Computed values

With r²SCAN+rVV10, we obtain for Y$_4$Sb$_2$AsSe (P2/m, #10) an Y–As nearest-neighbor distance of 2.91 Å, an Y–Se nearest-neighbor distance of 2.96 Å and an Y–Sb nearest-neighbor distance of 3.02 Å.
With r²SCAN, we obtain for GaIn$_2$Ag (P4/mmm, #123) an Ag–In nearest-neighbor distance of 3.02 Å and an In–Ga nearest-neighbor distance of 3.14 Å.
Calculations on SnCr$_2$MnO$_6$ (R3, #146) with r²SCAN+U yield a Cr–O nearest-neighbor distance of 1.97 Å, a Sn–O nearest-neighbor distance of 2.03 Å and a Mn–O nearest-neighbor distance of 2.09 Å.
With r²SCAN, we obtain for Pu$_2$RhKS$_4$ (Cmcm, #63) a Rh–S nearest-neighbor distance of 2.32 Å, a Pu–S nearest-neighbor distance of 2.74 Å and a K–S nearest-neighbor distance of 3.15 Å.